Computed values

r²SCAN gives MgTi4InC2 (#187) a volume-normalized absorption cross section of a small nanosphere in water (400–700 nm) of 15 μm²/μm³ and a volume-normalized absorption cross section of a small nanosphere in water (700–1350 nm) of 6.7 μm²/μm³.
r²SCAN gives Ti3FeCu2Al3 (#189) a volume-normalized absorption cross section of a small nanosphere in water (400–700 nm) of 14 μm²/μm³ and a volume-normalized absorption cross section of a small nanosphere in water (700–1350 nm) of 3.4 μm²/μm³.
r²SCAN predicts that ScHfNiCu (F-43m) has a volume-normalized absorption cross section of a small nanosphere in water (400–700 nm) of 20 μm²/μm³ and a volume-normalized absorption cross section of a small nanosphere in water (700–1350 nm) of 9.8 μm²/μm³.
r²SCAN predicts that Y4Pd3Ag (#25) has a volume-normalized absorption cross section of a small nanosphere in water (400–700 nm) of 26 μm²/μm³ and a volume-normalized absorption cross section of a small nanosphere in water (700–1350 nm) of 7.0 μm²/μm³.
r²SCAN predicts that Au7Sb (#12) has a volume-normalized absorption cross section of a small nanosphere in water (400–700 nm) of 19 μm²/μm³ and a volume-normalized absorption cross section of a small nanosphere in water (700–1350 nm) of 3.1 μm²/μm³.
r2SCAN+rVV10 predicts that Ag2InBi2 (#11) has a volume-normalized absorption cross section of a small nanosphere in water (400–700 nm) of 10 μm²/μm³ and a volume-normalized absorption cross section of a small nanosphere in water (700–1350 nm) of 2.4 μm²/μm³.
r2SCAN+rVV10 predicts that La3As2Se (#164) has a volume-normalized absorption cross section of a small nanosphere in water (400–700 nm) of 8.8 μm²/μm³ and a volume-normalized absorption cross section of a small nanosphere in water (700–1350 nm) of 14 μm²/μm³.
r²SCAN predicts that Ti4Ga3 (#191) has a volume-normalized absorption cross section of a small nanosphere in water (400–700 nm) of 16 μm²/μm³ and a volume-normalized absorption cross section of a small nanosphere in water (700–1350 nm) of 4.9 μm²/μm³.
r²SCAN gives La3Cu3Au2 (Cmcm) a volume-normalized absorption cross section of a small nanosphere in water (400–700 nm) of 26 μm²/μm³ and a volume-normalized absorption cross section of a small nanosphere in water (700–1350 nm) of 4.5 μm²/μm³.
r²SCAN gives PtCuAu2 (#99) a volume-normalized absorption cross section of a small nanosphere in water (400–700 nm) of 21 μm²/μm³ and a volume-normalized absorption cross section of a small nanosphere in water (700–1350 nm) of 4.1 μm²/μm³.
r²SCAN gives Ba2SrGa2Sn2 (#71) a volume-normalized absorption cross section of a small nanosphere in water (400–700 nm) of 13 μm²/μm³ and a volume-normalized absorption cross section of a small nanosphere in water (700–1350 nm) of 4.7 μm²/μm³.
r²SCAN predicts that B2 ScAu has a volume-normalized absorption cross section of a small nanosphere in water (400–700 nm) of 26 μm²/μm³ and a volume-normalized absorption cross section of a small nanosphere in water (700–1350 nm) of 9.4 μm²/μm³.